First-principles data

[DFT-r2SCAN] CrB-type scandium monosilicide (Cmcm), sodium dopant on a scandium site, 1 in 14: lattice constant a = 4.022 Å, lattice constant b = 9.917 Å, lattice constant c = 3.667 Å, mean distance from the doped site to its 7 nearest neighbours = 2.894 Å, change in volume per atom = 1.099 %
[DFT-r2SCAN] CaAl₂Si₂ (No. 194), Ge_Si, 1 out of 12: lattice constant a = 4.142 Å, lattice constant c = 14.27 Å, mean distance from the doped site to its 4 nearest neighbours = 2.553 Å, change in volume per atom = 0.197 %
[DFT-HSE06] beta-NaFeO2-type zinc germanium nitride, F_N (site 1 of 2), 1 out of 16: lattice constant a = 5.489 Å, lattice constant b = 6.497 Å, lattice constant c = 5.155 Å, mean distance from the doped site to its 4 nearest neighbours = 2.217 Å, change in volume per atom = 0.984 %
[DFT-HSE06] SrCa₈Sb₆ (No. 148): lattice constant a = 8.873 Å, lattice constant c = 23.07 Å
[DFT-r2SCAN] La₂PdAgSb₄ (No. 115): lattice constant a = 4.443 Å, lattice constant c = 10.63 Å
[DFT-r2SCAN] GeTe (germanium telluride) (No. 83): lattice constant a = 11.40 Å, lattice constant c = 4.010 Å
[DFT-r2SCAN] Pt2Ag3 (R-3m): lattice constant a = 2.803 Å, lattice constant c = 35.69 Å, density = 14.64 g/cm³, mean distance to the nearest neighbour = 2.803 Å, shortest distance between two atoms = 2.803 Å
[DFT-HSE06] Sn₃PtS₆Te₂ (No. 8): lattice constant a = 12.72 Å, lattice constant b = 7.820 Å, lattice constant c = 7.374 Å
[DFT-r2SCAN] Mg₂PtPd (No. 65): lattice constant a = 6.045 Å, lattice constant b = 6.832 Å, lattice constant c = 3.008 Å
[DFT-r2SCAN] La₂Cu₂O₅ (No. 55), In_Cu, 1 out of 8: lattice constant a = 5.561 Å, lattice constant b = 10.47 Å, lattice constant c = 3.923 Å, mean distance from the doped site to its 4 nearest neighbours = 2.075 Å, change in volume per atom = 2.644 %
[r2SCAN+rVV10] TiMo2TaSe8 (Pmm2): lattice constant a = 3.375 Å, lattice constant b = 12.91 Å, lattice constant c = 5.890 Å
[DFT-r2SCAN] ZrTaC₂ (No. 156): lattice constant a = 3.234 Å, lattice constant c = 15.90 Å
[DFT-r2SCAN] ordered Cd₀.₄Zn₀.₆S (No. 8), Al_Cd (site 2 of 2), 1 out of 6: lattice constant a = 13.10 Å, lattice constant b = 3.933 Å, lattice constant c = 9.657 Å, mean distance from the doped site to its 4 nearest neighbours = 2.292 Å, change in volume per atom = -0.124 %
[DFT-r2SCAN] Ti₅Nb₃CN₇ (No. 8), W_Nb (site 2 of 2), 1 out of 6: lattice constant a = 6.063 Å, lattice constant b = 8.632 Å, lattice constant c = 6.119 Å, mean distance from the doped site to its 6 nearest neighbours = 2.169 Å, change in volume per atom = -0.439 %
[DFT-HSE06] SrTiSi2O7 (Cmcm), Mo substituting for Ti, 1 in 4: lattice constant a = 5.363 Å, lattice constant b = 14.60 Å, lattice constant c = 7.081 Å, mean distance from the doped site to its nearest neighbour = 1.672 Å, change in volume per atom = 0.446 %
[DFT-r2SCAN] VTaC₂ (No. 143): lattice constant a = 5.179 Å, lattice constant c = 5.809 Å
[DFT-HSE06] SrNi₂ZnF₈ (No. 65): lattice constant a = 6.828 Å, lattice constant b = 7.084 Å, lattice constant c = 6.566 Å, density = 4.417 g/cm³, mean distance to the nearest neighbour = 2.052 Å, shortest distance between two atoms = 1.988 Å
[DFT-r2SCAN] LiFeTi₂O₆ (No. 146) (remark: not the ground state): lattice constant a = 5.030 Å, lattice constant c = 13.75 Å
[DFT-r2SCAN] YCuSi (No. 194), La_Y, 1 out of 8: lattice constant a = 4.111 Å, lattice constant c = 7.781 Å, mean distance from the doped site to its 12 nearest neighbours = 3.117 Å, change in volume per atom = 1.959 %
[DFT-PBEsol] BaSr, (001) film, about 10 Å thick: lattice constant a = 6.758 Å, lattice constant b = 6.758 Å, mean distance to the nearest neighbour = 4.116 Å, height between the outermost atoms = 7.429 Å
[DFT-PBEsol] D019 WCo₃ (No. 194): lattice constant a = 5.046 Å, lattice constant c = 4.044 Å [measured: a = 5.13 Å (hP8)]
[DFT-r2SCAN] Pt₃Se₄Te₂, Bi_Pt (next to 3 Se and 3 Te) in a sheet, 1 out of 9: lattice constant a = 3.814 Å, lattice constant b = 19.86 Å, height between the outermost atoms = 3.059 Å, mean distance from the doped site to its 6 nearest neighbours = 2.920 Å, change in area per atom = 1.016 %
[DFT-r2SCAN] Sr₂YSbO₆ (No. 148): lattice constant a = 5.874 Å, lattice constant c = 14.16 Å
[DFT-HSE06] K₃NbSe₂Te₂ (No. 42): lattice constant a = 10.88 Å, lattice constant b = 12.67 Å, lattice constant c = 8.614 Å